{"compound": "tetragonal NaMgSb", "space_group": "P4/nmm, #129", "method": "PET-OMat-S (machine-learned potential)", "remark": "without LO-TO splitting", "highest zone-center phonon [cm-1]": 271}
{"compound": "cubic YSn₃", "space_group": "Fm-3m, #225", "system": "at 1 GPa", "method": "GGA-PBEsol", "remark": "without LO-TO splitting", "highest zone-center phonon [cm-1]": 112}
{"compound": "orthorhombic Sr₂OBr₂", "space_group": "Cmmm, #65", "method": "SevenNet-0+D3(BJ) (machine-learned potential)", "remark": "without LO-TO splitting", "highest zone-center phonon [cm-1]": 370}
{"compound": "cubic AgW", "space_group": "Pm-3m, #221", "method": "SevenNet-l3i5 (machine-learned potential)", "remark": "without LO-TO splitting", "highest zone-center phonon [cm-1]": 154}